Computed values

1. amorphous Si3N4 with surface densities of 4.3 NH2 and 4.3 NH per nm², reaction N-H* + MoO2Cl2 → N-MoO2Cl* + HCl at a full inhibitor layer of benzenethiol (bound by PhSH + NH2* → C6H5S* + NH3; 3.4 per nm²), less one molecule per cell,, in-plane cell area 1.16 nm²: r2SCAN+rVV10 (remark: one patch of a glass that a learned potential made; the slab has a lower form) reacting Mo···N separation at the transition state 1.98 Å, reacting N···H separation at the transition state 1.26 Å, reacting Mo···Cl separation at the transition state 3.61 Å, reacting H···Cl separation at the transition state 1.60 Å
2. bare W(110), reaction Mo(NtBu)2(NMe2)2 → Mo(NtBu)2(NMe2)* + NMe2* (Mo(NtBu)2(NMe2)2 = bis(tert-butylimido)bis(dimethylamido)molybdenum) at a full inhibitor layer of acetylacetone (enol) (bound by Hacac → C5H7O2* + ½ H2; 2.7 per nm²), less one molecule per cell,, 1.48 nm² cell: r2SCAN+rVV10 (remark: its electronic state is in doubt) reacting Mo···N separation at the transition state 3.22 Å, reacting N···W separation at the transition state 2.17 Å